First-principles data

Formula; Space group; Functional; Maximum dynamically screened moment of a d shell in the paramagnetic state [μB]; Largest instantaneous d-electron local moment [μB]; m*/m_band
orthorhombic Co3Fe2Mn3; No. 25; PBEsol+DMFT; 0.807; 2.125; 1.698
orthorhombic MoHf2C2N; No. 44; PBEsol+DMFT; 0.173; 1.758; 1.099
trigonal VSn2SSe5; No. 156; PBEsol+DMFT; 1.320; 2.079; 2.262
cubic PtCo7; No. 225; PBEsol+DMFT; 0.924; 1.674; 2.309